Simulation summary

We ran DFT (PBEsol) on the band of the Si-Cl stretch of Cl bonded to Si (mixed with the motion of the slab's own bonds; 2 modes per cell) at the reacting site after the step SiH2Cl2(g) → SiH2Cl* + Cl* (at the two atoms of one dimer (bare Si and bare Si)) on Si(001)-2×1 with adsorbed H on all spectator sites (2.4 nm² per periodic cell) (remark: not checked against measurements; the product may have lower forms) and found that its infrared intensity (per cell, field normal to the surface) is 33 km/mol.
When the Y-Co-Ga compound YCoGa₅ (P4/mmm, No. 123) (relaxed using the r2SCAN functional) is calculated with LAK + Boltzmann transport with a constant mean free path (remark: not checked against measurements), the transverse orbital magnetoresistance Δρ/ρ (averaged over three axes, with field times mean free path at 100 T nm) is 1.6 %, the transverse orbital magnetoresistance Δρ/ρ (averaged over three axes, with field times mean free path at 1000 T nm) is 45 %, the longitudinal orbital magnetoresistance Δρ/ρ (averaged over three axes, with field times mean free path at 100 T nm) is 0.45 % and the longitudinal orbital magnetoresistance Δρ/ρ (averaged over three axes, with field times mean free path at 1000 T nm) is 9.9 %.
When an O atom (bonded to C, and to 2 Cu of the surface) of intact adsorbed HCHO on uncovered (111) face of copper (surface coverage 1.14 nm⁻²) is calculated with PBEsol ΔSCF on r²SCAN+rVV10 geometries, the core-level O 1s binding energy (from the Fermi level, calibrated to one measured line) is 530.59 eV.
We ran ωB97M-V//ωB97X-D3(BJ) on gaseous MoF(OH) (name: fluoro(hydroxo)molybdenum) (remark: a ground state's spin is unsure) and found that its change in the anion's energy on relaxing from the neutral's geometry is 0.04 eV.
We ran HSE06 ΔSCF on r²SCAN geometries on the oxygen-tin pair (Oᵢ–Sn_Hf) in monoclinic hafnia (charge -2, atom: Sn with 7 O at 2.03 to 2.32 Å, part of the defect) (remark: such values missed their lab check, which had only other elements) and found that its core-level Sn 3d binding-energy shift (relative to Sn on Hf's site at charge 0) is -0.32 eV.
We ran RPBE//rev-vdW-DF2 on the reaction Ti(CH3CH(CH3)O)(NH2)* → Ti(CH3CH(CH3)O)* + NH2* on N/Ti-terminated TiN(100) and found that its activation barrier from the adsorbed reactant is 2.11 eV.
We ran B3LYP-D4/C-PCM with no outer waters on [Cu(C₃H₄N₂)(OH)](aq) (linear, singlet, ligand bound by 1 ring N, protonated at ring N; ligand, in any protonation state: imidazole) and found that its bond length from Cu to the ligand's ring N is 1.888 Å and its bond length from Cu to hydroxide is 1.845 Å.
We ran r²SCAN-D4//ωB97X-D3(BJ) on the gas-phase dissociative ionization e⁻ + SiMeI2 → SiMeI⁺ + I + 2 e⁻ (remark: not checked against measurements) and found that its thermochemical threshold energy at 0 K is 10.24 eV.